DFT results

With DFT (r2SCAN), we obtain for Cd substituting for Ag in Sr5PtAg2 in C2/c (25% Cd) a near-Fermi-level density of states (DOS, window half-width ≈ 0.4 eV) of 0.612 states/eV per atom.